Formula; Symmetry; System; Method; Remark; Result
IrPS; P213; -; SCAN; doubtful: it includes the strain energy of another functional's geometry; formation enthalpy -0.91 eV per atom
Ge4S2Se5Te; P3m1; -; r²SCAN+D3(BJ); -; "ρ 5.364 g/cm^3; avg. NN distance rNN 2.538 Å; lattice parameter along the a axis 3.554 Å; unit-cell edge length c 24.82 Å; avg. NN distance at the Ge site (6 neighbors) 2.560 Å"
CaLaIr; I4mm; on the lattice of CaLaNi; DFT (r2SCAN); doubtful: two programs disagree under PBEsol; "Drude plasma frequency for light polarized along c 1.679 eV; ρλ along the c-axis 69.75 10⁻¹⁶ Ω m²"
SrLaO4; Cm; -; DFT (r2SCAN); -; longest O–neighbour distance in the first coordination sphere 2.603 Å